DFT results

- hydroxylated w-ZnO(0001) with a bridging OH coverage of 5.6 nm⁻², In atom (in CH3In; bonded to C, and to 3 O of the surface) of the adsorbed product of the step O-H* + O-InMe2* → (O)2InMe* + CH4 (earlier: InMe3 binds at O-H and loses Me as CH4), surface coverage 0.92 nm⁻²: r2SCAN ΔSCF on r2SCAN+rVV10 geometries (remark: not checked against measurements; the slab has an unscreened polarization field; the product may have lower forms) In 3d5/2 binding energy shift relative to In bonded to 3 C in gas-phase trimethylindium -2.85 eV, ΔBE_initial(In 3d5/2) vs. In bonded to 3 C in gaseous InMe3 -1.52 eV, screening part of the In 3d5/2 shift with respect to In bonded to 3 C in gaseous trimethylindium -1.33 eV